First-principles data

- trigonal C2SiZr (space group P3m1, no. 156): PBEsol volume per atom 13.1 Å^3/atom
- (010) orthorhombic ordered Ge0.5Si0.5O2 surface (space group Cmmm, no. 65), 15.3 Å thin film: PBEsol ionization potential (IP) 7.71 eV
- cubic Cl6CsRbScTl (space group F-43m, no. 216): PET-OMat-S+D3(BJ) (machine-learned potential) enthalpy of formation -2.14 eV per atom
- (101) scheelite-type hafnium germanate surface, 8.8 Å thin film: r2SCAN ionization potential (IP) 6.53 eV
- monoclinic ordered Sn0.2Si0.8C (space group Cm, no. 8): HSE06 computed widest band gap in the vicinity of the Fermi level 1.828 eV, computed energy gap between occupied and unoccupied states 1.828 eV
- (100) orthorhombic AlAs2Ga2Sb surface (space group Imm2, no. 44), 4.2 Å thin film: PBE electron affinity χ 3.95 eV
- rhombohedral CaCdO6Sn2 (space group R3, no. 146): PBE enthalpy of formation -1.85 eV per atom
- trigonal Ge5Si5Sn2 (space group P3m1, no. 156), neutral Ge vacancy (VGe) (site 5 of 5), cell size N_atoms = 36: LDA (remark: doubtful: the moment doesn't fit the electron count, so bands are partly filled on this k-mesh) computed energy gap between occupied and unoccupied states 0.000 eV